First-principles data

Formula, Space group, System, Method, Remark, Result, observed
Nb4FeSi, P4/mcc, -, DFT (r2SCAN), -, average volume per atom 16.0 Å³/atom, -
wurtzite cadmium oxide, -, "(10-10) surface, 15.5 Å film", DFT-PBE, doubtful: it includes the strain energy of another functional's geometry, specific surface energy 0.92 J m-2, "CdO (Fm-3m): mean surface energy = 0.5 J/m² (rough surface enthalpy from heat of dissolution of powder, heat of solution calorimetry)"